First-principles data

Q: What does PBE0 give for cubic GaAs (Pa3̄, no. 205) (in the InAs lattice) (remark: doubtful: the k-mesh, or the interpolation on it, may be too coarse)?
A: The theoretical E_gap is 0.67 eV.
Measurements on unstrained GaAs (sphalerite, F-43m) find a band gap of 1.43 eV (at Γ).

Task: estimate the PBE result for monoclinic ordered Cd₀.₂₅Hg₀.₂₅Zn₀.₅S (Cm, no. 8) (-3.6% (010) biaxial strain).
Answer: cell volume per atom 22.5 Å3/atom